| Compound | Space group | Case | Method | Remark | Result |
|---|---|---|---|---|---|
| NiSi2 | Fm-3m | dissolved Mo, rich limits set by the pure elements or spontaneous vacancies, ignoring other compounds | PBEsol on r2SCAN geometries | the same calculation in r2SCAN missed its lab check; this route is in doubt | Ni-rich equilibrium activation enthalpy of diffusion via V_Ni, with its most stable site as the zero of energy 6.94 eV; Si-rich equilibrium activation enthalpy of diffusion via V_Ni, with its most stable site as the zero of energy 4.23 eV |
| atomic H adsorbed on Si-terminated MnP-type RhSi(011) (axes b < a < c) precovered with 15.2 Si per nm² | - | A = 1.58 nm² | rev-vdW-DF2 | - | net Bader charge of the adsorbate -0.62 e; work-function difference between the surface with and without the adsorbate 0.01 eV; upper end of the adsorbate's harmonic vibrational spectrum 2033 1/cm |
| gaseous LaCl2(NiPr2) | - | name: dichloro(diisopropylamido)lanthanum | ωB97M-V//ωB97X-D3(BJ) | - | La 5d component of the MO hosting the attached electron after geometry relaxation of the anion 47 %; La 6s component of the MO hosting the attached electron after geometry relaxation of the anion 39 %; fraction of the relaxed anion's excess-electron orbital outside the occupied free-atom shells 12 %; root-mean-square radius of the excess electron's orbital at the optimized anion geometry 2.5 Å |
| SiH3(NMe2) adsorbed on bare RuO2(110) | - | coverage 0.85 per nm², reacted: split into SiC2H7N (on O and Ru), H (on O) and H (on Ru), 2 Si-H bonds opened | vdW-DF2 | the same calculation in r2SCAN+rVV10 missed its lab check; other products may be lower | E_ads for reactive adsorption from the gas phase (negative if exothermic) -3.90 eV |
| zinc-blende InAs | F-43m | Br on As's site, charge +2 | HSE06 (partly with r2SCAN force constants) + T-matrix | not checked against measurements; the defect's scattering is probably a little low; a charged defect's resonance can depend on the cell's size | lowest resonant phonon-scattering frequency, sharp or broad, from the scattering phase shifts 2.5 THz |
| indium zinc oxide (amorphous, 2 In per 1 Zn) | - | In atom (bonded to 6 O; 2.80 Å from the defect) at interstitial H (charge -1; as a hydroxyl; nearest metals Zn at 2.4 Å, Zn at 2.6 Å, In at 2.7 Å, In at 2.8 Å and In at 2.8 Å) | HSE06 on r2SCAN geometries | such values missed their lab check, which had only other elements; a learned potential made the glass; it may ionize in a larger cell; metals trap two of the electrons, and in HSE06 such forms are almost never as stable as charge +1 | QCC C_Q for In-115 -187 MHz |
| hydroxylated α-Al2O3(0001), with 5.1 terminal OH and 5.1 bridging OH per nm² | - | recoil ejection of OH from the surface, kick along the outward normal to the group OH as a whole, which has 1 O-Al bond to the surface and whose O lies 0.61 Å below the highest atom, 1.37 nm² cell at 0 K | r2SCAN+rVV10 on r2SCAN geometries | not checked against measurements | frozen-geometry removal energy E_rem of neutral OH 5.97 eV |
| Br adatom defect in free-standing monolayer MoTe2 (2H phase) | - | - | rev-vdW-DF2 | not checked against measurements | formation energy in the neutral charge state (μ_Br from bulk Br) 0.31 eV |
| zinc-blende AlSb | - | substitutional O impurity at the Sb site, 1×10²⁰ cm⁻³ defects in the +1 charge state, O displaced from the lattice site on relaxation, without phonon–carrier scattering | r2SCAN + T-matrix and Boltzmann transport | this method missed its lab check on dopants that give free carriers | κ_L (300 K, defect mass perturbation only) 32.3 W/mK |
| the gas-phase protolysis Ti(CH3O)3I + CH3OH → Ti(CH3O)4 + HI | - | - | collision-limit rate theory on PBE0-D3(BJ)//ωB97X-D3(BJ) | the same calculation in ωB97M-V missed its lab check on rates; no saddle was found, and the real rate may be far lower; a second search found a slower path, over a saddle | log10 rate constant (upper bound, cm3 molecule-1 s-1, 100 °C, high-P limit) -14.4; log10 rate constant (upper bound, cm3 molecule-1 s-1, 200 °C, high-P limit) -13.5; log10 rate constant (upper bound, cm3 molecule-1 s-1, 300 °C, high-P limit) -12.9; log10 rate constant (upper bound, cm3 molecule-1 s-1, 400 °C, high-P limit) -12.5 |
| protolytic ligand exchange Ti(N(CH3)2)4 + H2O2 → Ti(N(CH3)2)3(OOH) + HN(CH3)2 in the gas phase | - | - | r2SCAN-D4//ωB97X-D3(BJ) | the same calculation in ωB97M-V missed its lab check on transition metals' reaction enthalpies | molar reaction enthalpy Δ_rH at T = 298 K -78.4 kJ/mol |
| dried amorphous SiO2, with strained, exposed Si and 1.4 free OH per nm² | - | band of the rock of CH3 bonded to Si (the 3rd highest in wavenumber of 3 such; one mode per cell) at the reacting site after the step O-H* + SiMe3(NMe2) → O-SiMe3* + HNMe2, 1.5 nm² cell | r2SCAN+rVV10 | such values missed their lab check in r2SCAN+rVV10; one small patch, and a learned potential made the glass; the product may have lower forms | ν̃_harm 685 1/cm; harmonic frequency of the deuterated isotopologue (D replacing H) 514 1/cm |
| gaseous InBr3(OMe2) | - | name: tribromo(dimethyl ether)indium | binary-encounter-Bethe (BEB) theory on G0W0 levels//ωB97X-D3(BJ) | this method missed its lab check | maximum total EI cross section 24.2 Å² |
| Si2H6* → SiH3SiH2* + H* on Cl-precovered, Si-terminated NbSi2(10-12) (9.1 Cl/nm²) | - | A = 1.53 nm² | optB88-vdW//rev-vdW-DF2 | the same calculation in rev-vdW-DF2 missed its lab check on clean surfaces' barriers; the surface itself rearranges; the layer rearranges into a lower form than its reference; an adsorbed state may be short-lived; it may split as it lands; the layer has a lower arrangement that the search missed; counts from the reactant's rearranged layer; the top may be too high, as its layer is in a higher form than the reactant's; the search may have missed a lower arrangement of the layer; may include a further rebuilding of the surface; the barrier may be far too high, as the top wasn't joined to the reactant; getting through the layer probably has a higher barrier; no saddle, as the path falls straight to the products | E_max(proposed path) − E(adsorbed reactant) 1.16 eV |
| second intermediate in the aqueous cleavage of the Si-O bond of Si(CH3)(OH)2-OSiH3 (a cluster model of a low-k organosilicate) by H2O2 (keeping its O-O bond) | - | 3 further explicit waters, etchant at 1 mol/L, associative path; at this point: adduct | B3LYP-D4/C-PCM | - | distance between the central Si and the leaving O 2.010 Å |
| amorphous In-Zn oxide (In:Zn = 1:3) | - | O atom (neighbours Zn at 1.89 Å (which has 4 O), In at 2.06 Å (4 O), In at 2.30 Å (6 O), Zn at 2.43 Å (5 O)), defect-free, quenched sample 7, 1 eV broadening, energy scale calibrated to ZnO's measured peak | r2SCAN with a full core hole | not checked against measurements; a learned potential made the glass | O K-edge absorption cross section at the 1st of 4 peaks 0.95 Mb; cross section at the 2nd of 4 maxima in the O K-edge NEXAFS 0.67 Mb; peak absorption cross section σ_peak at the oxygen K edge (3rd peak out of 4) 0.44 Mb; maximum cross-section of the 4th of 4 peaks in the O K-edge absorption spectrum 0.40 Mb |
| solid-to-gas transition 2 BiF5 → Bi2F10 | - | chain structure, space group I4/m, 1 formula unit per primitive cell | PBE0-D4//rev-vdW-DF2 | the same calculation in rev-vdW-DF2 missed its lab check on differences between like compounds; the crystal's bond lengths may be wrong, to judge by measurements | electronic energy change on sublimation (no vibrational terms) 111.4 kJ/mol; ΔH_sub(298 K) 106.8 kJ/mol |
| amorphous phase of GeS2 | - | reaction Ge-S + H2S → Ge-SH + H-S of one molecule with one Ge-S bond, site selected as typical, Ge–S distance 2.26 Å, first shell of 4 S for the attacked Ge and 2 Ge for the leaving S, Ge–S–Ge = 82° | PBE0-D3(BJ) on r2SCAN+rVV10 geometries | a learned potential made the glass | calculated gamma-point energy gap of the simulation cell before exposure to the molecule 3.29 eV; calculated Γ-point electronic gap of the cell in the initial state (molecule in place, not yet reacted) 3.29 eV; calculated gamma-point energy gap of the simulation cell at the TS geometry 3.32 eV; calculated Γ-point band gap of the product supercell 3.32 eV |
| clean Au(111) single-crystal surface | - | ordered monolayer of the phosphonic acid C10H6F17O3P (R-PO(OH)2 → RPO3* + H2, R = 1H,1H,2H,2H-perfluorodecyl), 2.75 molecules per square nanometre, with 1 in the computational cell | rev-vdW-DF2 | this kind of calculation missed its lab check; such tilts were far too large; without the herringbone reconstruction | polar angle of the tail axis measured from the substrate normal 48 deg |
| amorphous In-Ga-Zn-O (In:Ga:Zn = 1:4:1) | - | O atom (bonded to 1 In and 2 Ga; 3.37 Å from the defect) at interstitial H (charge -1; as a hydroxyl; nearest metals Zn at 2.4 Å, Ga at 2.5 Å, Zn at 2.6 Å, Ga at 2.6 Å and In at 3.1 Å) | HSE06 on r2SCAN geometries | such values missed their lab check; a learned potential made the glass; metals trap two of the electrons, and in HSE06 such forms are almost never as stable as charge +1; includes a lasting rearrangement of the glass | electric quadrupole coupling constant C_Q of the O-17 nucleus 5.51 MHz |
| wurtzite GaN | - | pair made of a substitutional Al impurity at the Ga site and a substitutional Mn impurity at the Ga site, charge -1, spin 5/2, about C1 symmetry, nucleus: Ga with 4 N at 1.90 to 1.96 Å, 3.18 Å from the atom with the most spin | DD-PBE0 on HSE06 geometries | the isotropic part lacks core polarization | Fermi contact term for ⁶⁹Ga 9.33 MHz; b(⁶⁹Ga) (axial hf term, A∥ = a + 2b) 0.55 MHz |
| amorphous Ga-Zn oxide (Ga:Zn = 2:1) | - | Zn atom (bonded to 4 O at 1.90 to 2.12 Å), defect-free, quenched sample 3 | r2SCAN with semicore states | such values missed their lab check; a learned potential made the glass | ⁶⁷Zn NMR quadrupolar coupling parameter C_Q 30.3 MHz |
| atomic N adsorbed on the clean TiC(100) surface | - | θ = 0.82 nm⁻² | r2SCAN+rVV10 | a bond of the surface opens | shortest N-Ti bond length between adsorbate and surface 2.11 Å; shortest N-C bond length between adsorbate and surface 1.21 Å |
| amorphous Ga-Zn oxide (Ga:Zn = 1:2) | - | O atom (bonded to 1 Ga and 3 Zn; 3.11 Å from the defect) at an O vacancy holding one H (charge +1; as H on metal; the missing O was bonded to 1 Ga and 3 Zn; nearest metals Zn at 1.7 Å, Zn at 2.3 Å, Zn at 2.5 Å, Zn at 2.6 Å and Ga at 3.3 Å) | DFT-r2SCAN | not checked against measurements; a learned potential made the glass; includes a lasting rearrangement of the glass; without the cell's charged background, about 0.2 eV higher per unit of positive charge; with the core hole its sign may differ | initial-state chemical shift of the O 1s binding energy from its mean in the defect-free film 0.06 eV; initial-state O 1s core-level binding energy shift relative to the same atom in the defect-free structure 0.01 eV |
| indium zinc oxide (amorphous, 5 In per 1 Zn) | - | O atom (bonded to 3 In; 3.15 Å from the defect) at an O vacancy (charge +2; the missing O was bonded to 3 In; nearest metals In at 2.3 Å, In at 2.5 Å, In at 3.2 Å, In at 3.6 Å and In at 3.7 Å) | HSE06 on r2SCAN geometries | such values missed their lab check; a learned potential made the glass; includes a lasting rearrangement of the glass | electric quadrupole coupling constant C_Q of the O-17 nucleus 5.37 MHz |
| an As vacancy with added H near the interface of Al2O3 on cation-terminated In0.5Ga0.5As(001) | - | 7.9 Å into the In0.5Ga0.5As from interface 1, the upper cation-terminated (001) face of In0.5Ga0.5As against Al2O3 | HISS | one site in one model; one charge is only metastable; the same calculation in HSE06 missed its lab check | +1/0 trap level above the In0.5Ga0.5As valence band edge -0.01 eV |
| bare, unpassivated (110) RuAl | - | F atom (in FS; bonded to S) of reacted SF4 (split into FS (on Ru), F (on Al) and 2 × F (on Al and Ru)), θ = 1.00 nm⁻² | r2SCAN ΔSCF on r2SCAN+rVV10 geometries | not checked against measurements; other products may be lower | ΔE_B(F 1s) + Φ(adsorbate-free surface), relative to the average over 4 F bonded to S in gaseous SF4 -5.65 eV; initial-state part of the F 1s shift (relative to F bonded to S in gaseous SF4, a mean over 4 such atoms, after adding the adsorbate-free surface's work function) -1.76 eV; final-state (screening) part of the F 1s shift (relative to F bonded to S in gaseous SF4, a mean over 4 such atoms, after adding the adsorbate-free surface's work function) -3.89 eV |
| SiC | P63mc | 6H polytype, [0001] uniaxial tension, all other stress components zero | DFT-r2SCAN | - | min. phonon freq. (12.5% tensile strain, small-supercell q-points, excl. Γ acoustic modes, imaginary if < 0) 4.02 THz |
| amorphous Ga2O3 | - | one Ar atom, at one cell's lowest site, centred 2.26 Å from the nearest atom of the undisturbed glass, closest contact Ar to O 2.68 Å | r2SCAN on r2SCAN+rVV10 geometries | not checked against measurements; a learned potential made the glass; bonds of the glass change | E_sol (vs. free gas, < 0 if bound) 1.30 eV |
| bixbyite Sc2O3 | - | pair made of a substitutional Mg impurity at the Sc site and a vacant O site, defect charge -1, at the Sc position coordinated by 6 oxygen atoms at 2.12 Å | DFT-r2SCAN | such values missed their lab check | O 1s binding energy shift relative to defect-free bulk in the initial-state approximation (single atom 3.5 Å from the defect centre) -0.15 eV |
| Si3N4 on the polar planes of GaN | - | Ga atom (bonded to 4 N at 1.84 to 1.96 Å; 1.8 Å from the defect's centre; 1.5 Å into the GaN from the interface at the N face (000-1) of GaN) at an N dangling bond (backed by three Ga) (charge -1; 0.9 Å into the GaN from the interface at the N face (000-1) of GaN) in a stack | DFT-HSE06 | one small model of the interface | ground-state IAO charge of Ga 0.83 e |
| reaction (Cp)* → cyclo[CCHCHCHCH]* + H* on Mo/N-terminated β-Mo2N(001) | - | - | r2SCAN+rVV10//rev-vdW-DF2 | not checked against measurements | reaction energy with each species adsorbed separately -0.19 eV |